Formula & System & Theory & Remark & Result \\
\hline
W substituting for one Al atom in the top layer of Al/Ir-terminated IrAl(110) & - & BEEF-vdW on rescaled rev-vdW-DF2 geometries & the same calculation in rev-vdW-DF2 missed its lab check on pure metals & substitution energy (W taken from solid W, Al returned to solid Al) 2.44 eV; segregation energy (from the like site 4.4 Å deep, negative if this site is favored) -0.85 eV \\
W at an Pd site in a-Pd80Si20 & averaged over sites & RPBE on r2SCAN geometries & not checked against measurements; a learned potential made the glass & substitution energy (against bulk W and bulk Pd) 1.54 eV \\